monoclinic LiCuAlBS4 [Pc] was studied in r2SCAN meta-GGA, where its G-modulus equals 39 GPa and its elastic modulus equals 100 GPa.
The (001) facet of Sr-åkermanite (strontium magnesium disilicate) [P-421m] was studied in band alignment in G0W0 (on r²SCAN's bands), where its G₀W₀ ionization energy (IE) of the lowest-energy facet equals 5.40 eV and its one-shot GW electron affinity at the most stable facet equals -2.38 eV.